Computed values

* La6C2SnSb (space group Fm-3m, no. 225): r2SCAN polycrystalline Poisson's ratio ν (Hill average) 0.236, longitudinal acoustic velocity (polycrystalline average) 4.368 km s⁻¹, S-wave velocity of the polycrystalline material 2.569 km s⁻¹, Debye temperature from elastic constants 278.6 K
* V2WFe (space group Fm-3m): HSE06 polycrystalline Poisson's ratio ν (Hill average) 0.285, longitudinal acoustic velocity (polycrystalline average) 6.183 km s⁻¹, S-wave velocity of the polycrystalline material 3.391 km s⁻¹, Debye temperature from elastic constants 479.9 K
* TiIr3Ga2 (space group P4/mmm, no. 123), at a pressure of 5 GPa: HSE06 polycrystalline Poisson's ratio ν (Hill average) 0.318, longitudinal acoustic velocity (polycrystalline average) 5.321 km s⁻¹, S-wave velocity of the polycrystalline material 2.749 km s⁻¹, Debye temperature from elastic constants 381.6 K
* KPN2 (space group Fd-3m, no. 227): PBEsol polycrystalline Poisson's ratio ν (Hill average) 0.253, longitudinal acoustic velocity (polycrystalline average) 9.980 km s⁻¹, S-wave velocity of the polycrystalline material 5.736 km s⁻¹, Debye temperature from elastic constants 807.9 K
* ordered Ge0.875Sn0.125 (space group P-43m, no. 215): GFN1-xTB (tight binding) polycrystalline Poisson's ratio ν (Hill average) 0.312, Vickers hardness (empirical model) 4.522 GPa, longitudinal acoustic velocity (polycrystalline average) 4.600 km s⁻¹, S-wave velocity of the polycrystalline material 2.406 km s⁻¹, Debye temperature from elastic constants 273.5 K
* V2Al (space group I4/mcm, no. 140): PBEsol polycrystalline Poisson's ratio ν (Hill average) 0.346